{"formula": "an extra Cl atom in amorphous W2N", "case": "in one cell, at the highest saddle of the easiest endless path, with nearby atoms W 2.38, W 2.39, W 2.46, N 2.54, N 2.58, N 2.63, W 2.84, W 2.89, W 2.97 Å away, without zero-point energy", "xc": "r2SCAN meta-GGA", "remark": "not checked against measurements; the glass itself settled at a site, which makes this unsure; a cell of the glass isn't fully settled; the settled glass's own saddles weren't calculated, which makes the barrier unsure; a most stable site has a host atom moved to another place, and a lower one may have been missed; an unconverged hop may be higher; for H in metallic glasses such barriers are mostly above the measured ones; a learned potential made the glass", "diffusion barrier [eV]": 4.38}
{"formula": "one additional Ar atom incorporated in an amorphous Ti₃₇Al₂₇C₃₆ matrix", "case": "in one cell, at the highest saddle of the easiest endless path, with nearby atoms Al 2.55, Al 2.60, Al 2.65, Al 2.85, Al 3.07, Al 3.11, Al 3.22, Ti 3.45, Ti 3.56 Å away, without zero-point energy", "xc": "PBEsol on rescaled r2SCAN geometries", "remark": "not checked against measurements; a site's energy may be too low, if the glass itself settled; a most stable site has a host atom moved to another place, and a lower one may have been missed; for H in metallic glasses such barriers are mostly above the measured ones; a learned potential made the glass", "diffusion barrier [eV]": 2.70}
{"formula": "one additional O atom incorporated in an amorphous Ta₅₀N₃₂O₁₈ matrix", "case": "one simulation box, energy maximum along the lowest-barrier percolating route, surrounded by Ta at 1.94, 2.01 and 2.10 Å, before zero-point correction", "xc": "PBEsol on rescaled r2SCAN geometries", "remark": "not checked against measurements; a most stable site has a host atom moved to another place, and a lower one may have been missed; exchange with the host's own atoms wasn't searched, and may be easier; for H in metallic glasses such barriers are mostly above the measured ones; a learned potential made the glass", "diffusion barrier [eV]": 2.88}
{"formula": "one additional N atom incorporated in an amorphous W₆₄B₂₀N₁₆ matrix", "case": "one simulation box, energy maximum along the lowest-barrier percolating route, surrounded by W at 1.98, 2.00 and 2.12 Å, before zero-point correction", "xc": "PBEsol on rescaled r2SCAN geometries", "remark": "not checked against measurements; a cell of the glass isn't fully settled; the settled glass's own saddles weren't calculated, which makes the barrier unsure; a most stable site has a host atom moved to another place, and a lower one may have been missed; exchange with the host's own atoms wasn't searched, and may be easier; for H in metallic glasses such barriers are mostly above the measured ones; a learned potential made the glass", "diffusion barrier [eV]": 2.22}